{"formula": "K2ZnTe2", "sg": "C2/c, #15", "case": "neutral Cu in an interstitial position (Cu_i), 30-atom cell, from the pure elements", "xc": "DFT-r2SCAN", "energy of formation [eV]": 2.36}
{"formula": "(100)-oriented La4SnSe3 surface", "sg": "I4/mmm, #139", "case": "6.1 Å film", "xc": "HISS", "mean density of states in a window of roughly ±0.2 eV centred on E_F [states/eV per atom]": 0.419}
{"formula": "HgSnSe", "sg": "Cmme", "case": "neutral Se-on-Sn antisite, 24-atom cell, from the pure elements", "xc": "TM", "remark": "doubtful: it includes the strain energy of another functional's geometry", "energy of formation [eV]": 1.72}
{"formula": "CrSnO2", "sg": "R-3m", "xc": "DFT-HSE06", "mean density of states in a window of roughly ±0.4 eV centred on E_F [states/eV per atom]": 0.103, "degree of spin polarisation around E_F [%]": -2.34, "largest single-site spin moment (m_max) [μB]": 2.667}
{"formula": "Mg2NiO3", "sg": "P-3m1", "case": "(11-20) surface, 8.9 Å film", "xc": "HISS", "magnetic moment [Bohr magnetons per atom]": 0.33}
{"formula": "RbNaZnS2", "sg": "C2/c", "xc": "DFT (LDA)", "m_e* [mₑ]": 0.24}
{"formula": "Fr2NbSeBr5", "sg": "I4mm, #107", "xc": "DFT-PBEsol", "E_form [eV per atom]": -1.39}
{"formula": "(100)-oriented Rh8In surface", "sg": "I4/mmm, #139", "case": "8.1 Å film", "xc": "DFT (LDA)", "surface energy γ [J/m²]": 2.96}
{"formula": "InMnGaF6", "sg": "P312", "case": "neutral Li interstitial, 27-atom cell", "xc": "DFT-HSE06", "calculated HOMO-LUMO energy gap ΔE_HL [eV]": 1.589, "total magnetic moment per cell [μB]": 14, "largest single-site spin moment (m_max) [μB]": 4.642}
{"formula": "(001)-oriented Ni4Al surface", "sg": "I4/m, #87", "case": "3.5 Å film", "xc": "DFT (LDA)", "work function φ [eV]": 4.92}
{"formula": "(010)-oriented Sc6Te2Se surface", "sg": "C2/m, #12", "case": "5.7 Å film", "xc": "PET-MAD-S 1.6 (machine-learned potential)", "surface energy γ [J/m²]": 1.13}
{"formula": "MgNi4As2", "sg": "P4_2/mnm, #136", "xc": "DFT-PBEsol", "calculated band-gap energy [eV]": 0.00}
{"formula": "SrGa3Al4", "sg": "P4/mmm", "case": "Si substituting for Al, 1 in 16", "xc": "DFT-r2SCAN", "unit cell dimension a [Å]": 4.534, "cell parameter along the c axis [Å]": 7.849, "doped-site bond distance d_avg, averaged over the 5 nearest neighbours [Å]": 2.604, "relative change in mean atomic volume [%]": 0.108}
{"formula": "BaMnP2Se8", "sg": "P-3", "case": "(11-20) surface, 9.1 Å film", "xc": "WC", "magnetic moment [Bohr magnetons per atom]": 0.25}
{"formula": "(110)-oriented Ca3AgIn2 surface", "sg": "P4/mmm, #123", "case": "13.1 Å film", "xc": "DFT-r2SCAN", "surface energy γ [J/m²]": 0.66}
{"formula": "(110)-oriented Zr2Ta2Rh surface", "sg": "I4/mmm, #139", "case": "7.0 Å film", "xc": "DFT-r2SCAN", "calculated band-gap energy [eV]": 0.00}
{"formula": "Sc2Rh5GaB2", "sg": "P4/mbm, #127", "case": "neutral Ga antisite on the Rh site (Ga_Rh) (14-fold site), 40-atom cell, from the pure elements", "xc": "GAM", "remark": "doubtful: it includes the strain energy of another functional's geometry", "energy of formation [eV]": 1.92}
{"formula": "NiTa2S6", "case": "free-standing 2D crystal", "xc": "DFT-r2SCAN", "unit cell dimension a [Å]": 3.290, "cell parameter along the b axis [Å]": 17.71, "height difference Δz between the highest and lowest atoms [Å]": 3.519}
{"formula": "Ge4Se7O", "sg": "P1, #1", "xc": "DFT-HSE06", "calculated band-gap energy [eV]": 2.24}
{"formula": "(10-10)-oriented Sc2Pd4ZnIn surface", "sg": "R-3m, #166", "case": "5.2 Å film", "xc": "PET-OMAD-S (machine-learned potential)", "surface energy γ [J/m²]": 1.39}
{"formula": "Hf4InGaN2", "sg": "P-6m2, #187", "case": "S substituting for N (S_N), 1 in 8", "xc": "r²SCAN+rVV10", "mean density of states in a window of roughly ±0.4 eV centred on E_F [states/eV per atom]": 0.322}
{"formula": "(11-20)-oriented KTlO2 surface", "sg": "R-3m, #166", "case": "3.4 Å film", "xc": "mBEEF", "calculated band-gap energy [eV]": 1.99}
{"formula": "PbB2Se4", "sg": "I422, #97", "xc": "GW (G₀W₀@r²SCAN)", "calculated minimum direct energy gap [eV]": 2.344}
{"formula": "(10-10)-oriented Sc2HfB6 surface", "sg": "P6/mmm, #191", "case": "9.4 Å film", "xc": "DFT-r2SCAN", "mean density of states in a window of roughly ±0.2 eV centred on E_F [states/eV per atom]": 0.277}